Simulation summary

Ti3Ge (titanium germanide) [Pm-3n] / SevenNet-l3i5 (machine-learned potential) / volume 16.0 Å³/atom
BaMgBiH (barium magnesium bismuth hydride) [P3m1] / LAK / volume 28.2 Å³/atom